Task: estimate the DFT-LDA result for ordered Ga0.5Al0.5N (space group #156) (+2.4% (0001) biaxial strain).
Answer: me* 0.24 m_0

Q: What does DFT (PBE) give for ordered Cd0.25Zn0.75O (space group #8) (+2% uniaxial deformation along [100]) (remark: doubtful: the gap is so narrow that the bands may be inverted)?
A: The me* is 0.07 m_0.

Task: estimate the DFT (PBEsol) result for TiSiC2 (space group P63mc).
Answer: me* 0.35 m_0

Task: estimate the MS2 result for Ge11Si (space group #8) (remark: doubtful: the gap is so narrow that the bands may be inverted).
Answer: me* 0.02 m_0

Task: estimate the DFT-LDA result for Cu2GaAlO4 (space group P-3m1).
Answer: me* 0.53 m_0

Q: What does DFT-LDA give for ordered In0.5Al0.5ScO3 (space group #146) (+1% (0001) biaxial strain)?
A: The me* is 0.48 m_0.

Task: estimate the DFT-LDA result for PbHfO3 (space group P4mm).
Answer: me* 0.31 m_0

Q: What does DFT-LDA give for LaYLu2O6 (space group #164)?
A: The me* is 0.43 m_0.

Task: estimate the DFT (PBEsol) result for In2GaAlS6 (space group R3).
Answer: me* 0.11 m_0

Q: What does DFT-LDA give for TlO4Cl (space group #216)?
A: The me* is 0.73 m_0.

Q: What does PBEsol+D3(BJ) give for ordered AlP0.6As0.4 (space group #160)?
A: The me* is 0.31 m_0.

Task: estimate the DFT (r2SCAN) result for vacancy-ordered double perovskite Cs2TeCl6 (space group Fm-3m) (+1% biaxial strain in the (001) plane).
Answer: me* 0.69 m_0

Task: estimate the DFT (PBE) result for Zn4GeSiO8 (space group I-4) (+3% uniaxial strain along [100]).
Answer: me* 0.29 m_0

Q: What does DFT (PBEsol) give for AgAuO (space group #67) (+0.8% uniaxial deformation along [100])?
A: The me* is 0.43 m_0.

Task: estimate the DFT (PBEsol) result for ordered Ba0.5Sr0.5HfO3 (space group #123) (+1% (001) biaxial strain).
Answer: me* 0.49 m_0

Task: estimate the DFT (PBEsol) result for ZnSiO3 (zinc metasilicate) (space group #12) ([010] axis strained by -2.25%, remaining dimensions unchanged).
Answer: me* 0.34 m_0